DFT results

α-AlF3(01-12) at its fivefold-coordinated site, reaction Al* + PEt3(g) → Al(PEt3)* at a top Al atom (originally bonded to 5 F), 1.92 nm² cell by ωB97M-V//r2SCAN+rVV10 (remark: not checked against measurements) => ΔE_rxn for the ligand-uptake step -2.00 eV
FeCl2(10-14), reaction Fe(CH3)* + Cl* + CH4(g) → Fe(CH3)2* + HCl(g) at a top Fe atom (originally bonded to 5 Cl), 1.50 nm² cell by r2SCAN+rVV10 (remark: not checked against measurements; another spin state is close in energy; includes a rearrangement of the surface) => ΔE_rxn for the ligand-uptake step 2.28 eV